| Crystal | Symmetry | Case | Functional | Remark | ΔEf [eV] |
|---|---|---|---|---|---|
| cubic BaF2 | Fm-3m | neutral He interstitial, 24-atom cell, Ba-rich | DFT-r2SCAN | - | 0.1 |
| tetragonal GaB₄P₄Sb | I4̄, no. 82 | neutral P vacancy (VP), 30-atom cell, μi = μi(pure element) | SevenNet-l3i5 (machine-learned potential) | - | 3.4 |
| rhombohedral YB | R3̄m, no. 166 | neutral Y vacancy (VY), 28-atom cell, B-rich growth conditions | DFT-PBEsol | - | 1.9 |
| tetragonal MgCdZnO₃ | P4̄m2, no. 115 | neutral O vacancy (VO) (next to 2 Cd and 2 Zn), 48-atom cell, μi = μi(pure element) | r2SCAN+D3(BJ) | - | 3.2 |
| rhombohedral ordered W₀.₈₇₅Mo₀.₁₂₅ | R3̄m, no. 166 | neutral W vacancy (VW) (site 2 of 3), 32-atom cell, Mo-rich growth conditions | DFT-r2SCAN | doubtful | 3.5 |
| Ba2La2Co4O11 | Pmmm | neutral Co vacancy (6-fold site), 38-atom cell, from the pure elements | DFT-PBEsol | - | 1.9 |
| triclinic Sc₆GeAs₂Te₃ | P1̄, no. 2 | neutral Sc vacancy (VSc) (next to 3 As and 3 Te), 36-atom cell, μi = μi(pure element) | DFT-PBEsol | - | 2.5 |
| tetragonal Cu₆TaVTe₈ | P4̄m2, no. 115 | neutral Cu vacancy (Vac_Cu) (site 1 of 3), 32-atom cell, μi = μi(pure element) | DFT-PBEsol | - | 0.9 |
| rhombohedral CdHg₃Se₂Te₂ | R3m, no. 160 | neutral Cd vacancy (VCd), 32-atom cell, μi = μi(pure element) | MS-PBEl | doubtful: it includes the strain energy of another functional's geometry | 2.3 |
| orthorhombic Ta₇W₅ | Cmmm, no. 65 | neutral Ta vacancy (VTa) (next to 7 Ta and 7 W), 24-atom cell, W-rich growth conditions | DFT-r2SCAN | - | 4.1 |
| rhombohedral MgCd₂Zn₂Se₅ | R3m, no. 160 | neutral Se self-interstitial (Seᵢ), 40-atom cell, μi = μi(pure element) | DFT-HSE06 | doubtful: it includes the strain energy of another functional's geometry | 1.6 |
| orthorhombic FeCo₅Ni₁₂ | Cmmm, no. 65 | neutral Fe antisite on the Co site (FeCo) (site 2 of 3), 36-atom cell, μi = μi(pure element) | DFT-r2SCAN | - | -0.3 |
| zinc-blende tin carbide | - | neutral Sn vacancy (VSn), 32-atom cell, C-rich growth conditions | DFT-PBEsol | doubtful | 8.1 |
| tetragonal Ba₃MgAg₂ | P4/mmm, no. 123 | neutral Ag antisite on the Mg site (AgMg), 24-atom cell, μi = μi(pure element) | DFT-HSE06 | doubtful: it includes the strain energy of another functional's geometry | -0.2 |
| monoclinic WTi₈CrC₁₀ | C2/m, no. 12 | neutral Cr antisite on the Ti site (CrTi) (site 3 of 4), 40-atom cell, μi = μi(pure element) | optB88-vdW | doubtful: it includes the strain energy of another functional's geometry | 2.2 |
| HfTa5N6 | P-3m1 | neutral N interstitial, 48-atom cell, from the pure elements | DFT-r2SCAN | - | 2.9 |
| trigonal Ta₂MoCo₉ | P3̄m1, no. 164 | neutral Ta vacancy (VTa), 36-atom cell, μi = μi(pure element) | DFT-r2SCAN | - | 4.3 |
| monoclinic YSc₅InN₇ | Cm, no. 8 | neutral Sc vacancy (VSc) (site 4 of 5), 28-atom cell, μi = μi(pure element) | r2SCAN+D3(BJ) | - | 10.3 |
| cubic Hf₄O | Pm3̄m, no. 221 | neutral O self-interstitial (Oᵢ), 40-atom cell, Hf-rich growth conditions | r2SCAN+SOC | doubtful: it includes the strain energy of another functional's geometry | 0.4 |
| rosiaite-type manganese antimonate | - | neutral Mn self-interstitial (Mnᵢ), 27-atom cell, μi = μi(pure element) | r2SCAN+rVV10 | doubtful: it includes the strain energy of another functional's geometry | 0.9 |
| rhombohedral YRh₄Ga₂Al | R3̄m, no. 166 | neutral Rh antisite on the Ga site (RhGa), 32-atom cell, μi = μi(pure element) | DFT-HSE06 | doubtful: it includes the strain energy of another functional's geometry | 1.9 |
| hexagonal SrPd₂Ga₃ | P6/mmm, no. 191 | neutral Ga vacancy (VGa), 36-atom cell, μi = μi(pure element) | DFT-r2SCAN | - | 1.3 |
| orthorhombic Al₄ZrTiO₁₀ | Amm2, no. 38 | neutral O vacancy (VO) (next to 2 Al and 2 Zr), 48-atom cell, μi = μi(pure element) | MACE-MPA-0 (machine-learned potential) | - | 5.6 |
| tetragonal TiTaCu₂Ge₄ | P4mm, no. 99 | neutral Ta vacancy (VTa), 32-atom cell, μi = μi(pure element) | DFT-r2SCAN | - | 2.3 |